Simulation summary

[r2SCAN+rVV10] Nb3S2 [I4/mmm]: modulus of rigidity = 65 GPa, Young's modulus E = 154 GPa
[r²SCAN] Mg7In5 [C2/m], (20-1) surface: surface energy σ = 0.58 J m⁻²